DFT results

Q: What does r2SCAN molecular dynamics give for the recoil ejection of F from the surface of amorphous HfO2 with 6.7 OH per nm², then modified (added HF: 0.8 per nm²) (kick along the outward normal to the F atom, which has 1 F-Hf bond to the surface and lies 0.48 Å below the highest atom, 1.19 nm² cell at 0 K, one trajectory after a recoil of 8.904 eV) (remark: the fragment may still share charge with the slab where its flight was stopped; a learned potential made the glass)?
A: The surface-normal KE of F (t = 5.79 fs) is 7.87 eV, the surface-normal KE of F (t = 12.06 fs) is 6.53 eV, the surface-normal KE of F (t = 17.75 fs) is 5.65 eV, the surface-normal KE of F (t = 25.09 fs) is 4.80 eV, the surface-normal KE of F (t = 33 fs) is 4.17 eV and the surface-normal KE of F (t = 39.98 fs) is 3.76 eV.

Q: What does r2SCAN molecular dynamics give for the recoil ejection of F from the surface of rearranged form of fluorinated wurtzite ZnO(10-10), with F (kick along the outward normal to the F atom, which has 2 F-Zn bonds to the surface and is outermost, 1.34 nm² cell at 0 K, one trajectory after a recoil of 6.042 eV)?
A: The surface-normal KE of F (t = 7.07 fs) is 5.04 eV, the surface-normal KE of F (t = 15.2 fs) is 3.47 eV, the surface-normal KE of F (t = 23.36 fs) is 2.41 eV, the surface-normal KE of F (t = 35.31 fs) is 1.62 eV and the surface-normal KE of F (t = 49.54 fs) is 1.21 eV.

Q: What does r2SCAN molecular dynamics give for the recoil ejection of F from the surface of pristine Mo(110) after an uptake of 1.2 F atoms nm⁻² (outward normal impulse on an outermost fluorine atom bound to the surface via 3 molybdenum neighbors, recoil energy 5.442 eV, one trajectory in a 0.84 nm² simulation cell at 0 K) (remark: the fragment may still share charge with the slab where its flight was stopped)?
A: The surface-normal KE of F (t = 7.44 fs) is 4.62 eV, the surface-normal KE of F (t = 15.84 fs) is 3.36 eV, the surface-normal KE of F (t = 24.03 fs) is 2.47 eV, the surface-normal KE of F (t = 35.73 fs) is 1.68 eV, the surface-normal KE of F (t = 49.63 fs) is 1.28 eV and the surface-normal KE of F (t = 62.33 fs) is 1.16 eV.